orthorhombic AlBN<sub>2</sub> (space group No. 51) | rVV10 | lattice constant a 6.955 Å | lattice constant b 2.767 Å | lattice constant c 5.016 Å | density 2.265 g/cm³ | mean distance to the nearest neighbour 1.544 Å
trigonal ordered Si<sub>0.5</sub>Ge<sub>0.5</sub> (space group No. 164), -3% uniaxial strain along [0001] | GGA-PBEsol | lattice constant a 3.943 Å | lattice constant c 12.47 Å | density 3.984 g/cm³ | mean distance to the nearest neighbour 2.367 Å | shortest distance from Ge to its first shell of neighbours 2.384 Å | longest distance from Ge to its first shell of neighbours 2.416 Å